Crystal  Theory  Remark  Result
Si³⁺–Si³⁺–O jump of Pd (entry 1, 2.26 Å Si–Si bond, 123° Si–O–Si angle) at the +1.4%-strained SiO2/Si(001) interface (model B)  HSE06  -  energy change in the hop 1.24 eV; migration barrier 1.25 eV
substitutional Sb on Si site 2 (2 Ge and 2 Si neighbors) in layer 2 of the a-Ni0.50(Si,Ge)0.50/Si0.5Ge0.5 interface (sample 1)  a tunnelling model on r2SCAN (VASP, relaxed)  -  log10 of the contact resistivity in Ω cm² -9.25
the insertion of Al(SiH3) into H3Si-OH  CCSD(T) at the basis limit  -  binding energy of the complex 47.12 kJ/mol; insertion barrier 1.06 kJ/mol; reaction energy -175.80 kJ/mol
As for Si in the film (site 1, with 6 Ti and 2 Si as neighbours) at a contact of amorphous Ti0.50Si0.50 on Si, sample 11  PET-MAD (a learned potential, unrelaxed)  -  segregation energy from the bulk 0.0628 eV
Ru grain boundary on (10-13) with its tightly packed Ru atom replaced by S  LDA (CP2K, unrelaxed, minimal basis)  -  specific resistance 0.3885 fΩ m²
Σ9(114) grain boundary in Mo with O in hole 3 and O for its roomy atom and O for its tight atom  PET-MAD (a learned potential)  -  segregation energy per defect -2.49 eV; excess volume 1.03 Å
interfacial Si diffusion step in Si(110)/SiO2 (model D, path Si³⁺-O-Si⁴⁺, across #32, Si-O-Si = 178°)  PET-MAD (a learned potential)  -  energy change in the hop 0.168 eV; migration barrier 0.62 eV
substitutional P on Si site 2 (2 Ge and 2 Si neighbors) in layer 3 of the a-Ti0.50(Si,Ge)0.50/Si0.5Ge0.5 interface (sample 12)  r2SCAN (our DFT code, unrelaxed)  -  segregation energy from the bulk -0.504 eV; shift of the electron barrier -0.901 eV
a Σ11(332) grain boundary in Mo, second form, with S in hole 1  LDA (SIESTA, unrelaxed, minimal basis)  -  specific resistance 0.555 fΩ m²
a Σ3(112) grain boundary in Mo with its roomy atom taken out and its tight atom taken out, in a 4-fold cell  r²SCAN  -  segregation energy per defect -0.374 eV; boundary energy 2.43 J/m²; excess volume 0.560 Å; specific resistance 0.8781 fΩ m²
the reaction of HF and CH3OH with H3Si-OSiH3  MP2 (Psi4, basis: jun-cc-pV(Q+d)Z)  -  barrier 0.086 eV; reaction energy -0.167 eV
oxygen chemisorbed on a one-atom-thick palladium overlayer on the (111) face of iridium at -2 percent strain  BEEF-vdW (Quantum ESPRESSO, free layers: 2, k points: 12, layers: 4)  -  O adsorption energy at 1/4 ML -0.767 eV; O adsorption energy from 1/4 to 1/2 ML 0.0342 eV; O adsorption energy from 1/2 to 1 ML 1.29 eV; change in work function at 1/4 ML 0.89 eV; upright O vibration at 1/4 ML 462 cm⁻¹
GeH(NH2) insertion into H3C-SiH3  OrbMol (a learned potential, on PBE0 structures)  -  insertion barrier 132.73 kJ/mol; reaction energy -73.41 kJ/mol
P hopping along Si⁰-Si³⁺-NH(for O) at a Si(110)/SiO2 interface, model A (entry 43: Si-Si 2.37 Å, Si-O-Si 145°) at +1.5% strain with charge +1  r2SCAN (CP2K, relaxed, test path: True)  -  energy change in the hop 1.54 eV; migration barrier 1.66 eV
oxygen on the (111) face of aluminum with a layer of rhenium just beneath the top atomic layer  the mean of r2SCAN and BEEF-vdW  may be unconverged  change in work function at 1/4 ML 0.55 eV
As for Ge in the film (site 3, with 1 Ti and 3 Ge as neighbours) at a contact of amorphous Ti0.50(Si,Ge)0.50 on Si0.5Ge0.5, sample 11  HSE06 + spin-orbit coupling  -  segregation energy from the bulk -1.34 eV; shift of the electron barrier -0.0521 eV
Σ5(310) grain boundary in molybdenum with one carbon atom in interstice 2 and another replacing the host atom at the spacious site, in a 2-fold supercell  PET-MAD (a learned potential)  -  segregation energy per defect -0.156 eV; excess volume 0.629 Å
C hopping along Si⁰-Si¹⁺-O at a Si(111)/SiO2 interface, model A (entry 75: Si-Si 2.45 Å, Si-O-Si 151°) at +6.0% strain  PET-MAD (a learned potential)  -  energy change in the hop 1.68 eV; migration barrier 2.35 eV
Sb dopant occupying Si site 3 in plane 2 of an amorphous Ti0.50Si0.50 contact to Si (2 Ti and 4 Si nearest neighbors, sample 14)  HSE06 + spin-orbit coupling  -  segregation energy from the bulk -1.00 eV; shift of the electron barrier -0.067 eV
oxygen chemisorbed on a one-atom-thick vanadium overlayer on the (111) face of platinum at +4 percent strain  BEEF-vdW (VASP, free layers: 2, k points: 12, layers: 4, spin orbit: False)  -  O adsorption energy at 1/4 ML -5.61 eV; change in work function at 1/4 ML 0.13 eV
Ga_Ge at film site 10 of the a-Ti0.50(Si,Ge)0.50/Si0.5Ge0.5 contact (8-fold Ti coordination, sample 17)  HSE06 + spin-orbit coupling  -  segregation energy from the bulk -0.0192 eV; shift of the electron barrier -0.0377 eV
In dopant occupying Si site 4 in plane 2 of an amorphous Ti0.50Si0.50 contact to Si (3 Ti and 2 Si nearest neighbors, sample 11)  r2SCAN (VASP, relaxed, spin orbit: False)  -  segregation energy from the bulk -1.84 eV; shift of the electron barrier -0.00672 eV; volume added by the dopant 3.63 Å³
Σ19(116) grain boundary in Cu with C in hole 1 and S in hole 2 and C for its roomy atom and S for its tight atom  r²SCAN  -  segregation energy per defect -0.867 eV; boundary energy -0.606 J/m²; excess volume 1.56 Å; specific resistance 0.6778 fΩ m²
Sn substituting for Si in plane 3 (site 1, 4 Si neighbors) at the a-Ti0.50Si0.50/Si interface, wide sample 7  HSE06 + spin-orbit coupling  -  segregation energy from the bulk 0.115 eV; shift of the electron barrier -0.0637 eV
Mo Σ5(310) GB with interstitial O (site 1), interstitial C (site 3) and substitutional C (compressed site)  r²SCAN  -  segregation energy per defect -1.78 eV; excess volume 1.31 Å; specific resistance 2.623 fΩ m²
O-covered V(110)  HSE06 (our DFT code, free layers: 2, layers: 4)  -  O adsorption energy at 1/4 ML -5.42 eV; O adsorption energy from 1/4 to 1/2 ML -4.69 eV; O adsorption energy from 1/2 to 1 ML -3.61 eV; change in work function at 1/4 ML -0.36 eV
In-for-Si substitution at plane 4, site 4 (4-fold coordinated by Si) in a-Pt0.50Si0.50-on-Si contact sample 3  r2SCAN (VASP, relaxed, k points: 4, spin orbit: False)  -  segregation energy from the bulk -0.306 eV; shift of the electron barrier -0.153 eV; volume added by the dopant 9.66 Å³
S-for-Si substitution at plane 2, site 1 (4-fold coordinated by Si) in a-Ti0.33Si0.67-on-Si contact sample 1  a tunnelling model on HSE06 + spin-orbit coupling  -  log10 of the contact resistivity in Ω cm² -9.30
O2 on a monolayer of Ru on Pt(111), with oxygen at 1/4 ML  the mean of r2SCAN and BEEF-vdW  -  O2 dissociation barrier 0.00 eV; O2 dissociative adsorption energy -4.97 eV; work function before O2 arrives 5.41 eV
O-covered Hf(0001)  r2SCAN (our DFT code, free layers: 2, layers: 6)  -  O adsorption energy at 1/4 ML -6.42 eV; O adsorption energy from 1/4 to 1/2 ML -6.21 eV; O adsorption energy from 1/2 to 1 ML -5.49 eV; change in work function at 1/4 ML -0.38 eV; upright O vibration at 1/4 ML 450 cm⁻¹
a Σ19(331) grain boundary in Cu with S for its tight atom  r²SCAN  -  segregation energy per defect -0.615 eV; boundary energy 0.208 J/m²; excess volume 1.23 Å; specific resistance 0.9142 fΩ m²
chemisorbed oxygen on Ru(0001) dosed at 300 K with 3 L of O2  r2SCAN (VASP)  -  adsorption energy of the last O atoms -3.03 eV; mean O adsorption energy -2.99 eV